Ta4SiCN2 (space group Pmm2, No. 25) / rMS-RPBEl / formation energy per atom -0.3 eV/atom
Ti4WIn3 (space group P4/mmm, No. 123) / PET-OMat-S (machine-learned potential) / formation energy per atom -0.1 eV/atom
fluorite-type SnO2 (space group Fm-3m) / PBEsol / formation energy per atom -1.5 eV/atom; vs experiment: SnO2 (tetragonal, P42/mnm): formation enthalpy -580.7 kJ/mol (298 K)
Sn5PbTe6 (space group P-31m, No. 162) / r2SCAN / formation energy per atom -0.2 eV/atom
BaAgZn2 (space group R-3m) / PBEsol / formation energy per atom -0.2 eV/atom
Cu4SiGeTe6 (space group Cm, No. 8) / AM05 (remark: doubtful: it includes the strain energy of another functional's geometry) / formation energy per atom -0.1 eV/atom
SrInFeF6 (space group P3m1, No. 156) / PBEsol / formation energy per atom -2.6 eV/atom
Rb3TaTe2Po2 (space group Fmm2, No. 42) / r2SCAN / formation energy per atom -0.9 eV/atom